Computed values

LuAu₃O₆ in P3₁21 by DFT-r2SCAN -> ΔHf -1.10 eV per atom
ScGaN₂ in P3m1 by DFT-r2SCAN -> ΔHf -1.23 eV per atom
CaSn₃F₁₂ in P1 by DFT-HSE06 -> calculated bandgap 4.70 eV
BaNd2PdO5 in P4/mbm, Ca on Nd's site by r2SCAN+rVV10, against HSE06's band edges (remark: 4f levels left out) -> acceptor transition level of the dopant relative to the valence-band maximum 0.69 eV, deepest defect transition level, from the nearer of the VBM and CBM 0.69 eV
B2 TiCo in Pm-3m by DFT-r2SCAN -> calculated bandgap 0.00 eV [expt.: band gap 0 eV (a metal, no gap)]
CaO2 in C2/c by DFT-HSE06 -> magnetization M 0.00 μ_B/atom
LaCrTeO₆ in P3̄1c by DFT-r2SCAN -> ΔHf -2.35 eV per atom
gallium oxide in Pnma by r2SCAN+rVV10 -> incompressibility 188 GPa [expt.: Ga2O3 (β, C2/m): bulk modulus 202 GPa]
CuAsTe in Pnma, compare: mixture by DFT-PBEsol -> volume V from the PBE functional revised for solids (PBEsol) 24.13 A^3/atom, energy of formation ΔEf (GGA-PBEsol) 0.000 eV per atom
LiBeNbO₃ in P3m1 by the study of doping limits (r2SCAN, against HSE06's band edges) -> p-type pinning energy relative to the VBM -0.62 eV, n-type doping limit below the CBM 1.23 eV
YCu₂ScTe₄ in P3m1 by DFT-HSE06 -> calculated Eg^dir 1.60 eV, calculated band gap including spin-orbit coupling 0.84 eV, theoretical density 5.85 g/cm³, formation energy with respect to competing phases 31 meV atom⁻¹
V₅Si₁₄ in C2 by DFT-r2SCAN -> cell volume per atom 13.9 A^3/atom
K2Th2O5 in C2/m by DFT-r2SCAN -> calculated Eg^dir 4.34 eV
Rb₅Gd₂Sc₃O₁₀ in P2/c by r2SCAN+rVV10 (remark: the magnetic order is undecided) -> magnetization M 0.00 μ_B/atom
RhTc2O6 in P42/mnm, no spin by DFT-r2SCAN -> theoretical density 6.83 g/cm³, E_coh per atom 5.27 eV per atom, electronic density of states at the Fermi level N(EF) 0.481 per eV per atom
Ta3Au4 in I4/mmm by DFT-r2SCAN -> theoretical density 17.97 g/cm³, formation energy with respect to competing phases 13 meV atom⁻¹, E_coh per atom 5.48 eV per atom, electronic density of states at the Fermi level N(EF) 0.44 per eV per atom
Y2Cr2C3 in C2/m by DFT-r2SCAN -> theoretical density 5.44 g/cm³, formation energy with respect to competing phases 27 meV atom⁻¹, E_coh per atom 5.76 eV per atom, electronic density of states at the Fermi level N(EF) 0.33 per eV per atom
Zr3AlN in Pm-3m by DFT-r2SCAN -> ΔHf -0.96 eV per atom
Hf₅Ge₃ in P6₃/mcm, elements: metals by DFT-r2SCAN (remark: another defect is cheaper) -> formation energy E_f of the most favorable swap defect between two different elements 4.73 eV
Dy₂Pt₆Ga in C2/m by DFT-r2SCAN -> ΔHf -1.09 eV per atom
YHfAg₆ in P4mm by DFT-r2SCAN (remark: the magnetic order is undecided) -> magnetization M 0.00 μ_B/atom
BeCdSn₂As₄(102) slab in I4̄2m by r2SCAN+rVV10 -> valence band maximum below the vacuum level 5.21 eV
PdGaGe in F4̄3m by DFT-r2SCAN -> ΔHf -0.32 eV per atom
PbHg6Cd11Se6S12 in P1, (011) surface by r2SCAN+rVV10 -> surface energy per unit area 0.36 J/m2